DFT results

We ran r2SCAN+rVV10 + harmonic transition-state theory on rescaled rev-vdW-DF2 geometries and vibrations on outward hopping of N atoms at the stepped (321) facet of Mo (the most weakly bound atom of an adsorbed layer of 5.4 N atoms/nm² (3 per cell), with the others left on the surface, from its most stable site 2.15 to 4.3 Å deep to that up to 2.15 Å deep) (remark: not checked against measurements; a whole plane shifted sideways, so it may depend on the slab's size) and found that its log10 of the rate constant in s⁻¹ (200 °C) is 0.2, its log10 of the rate constant in s⁻¹ (300 °C) is 2.5 and its log10 of the rate constant in s⁻¹ (400 °C) is 4.0.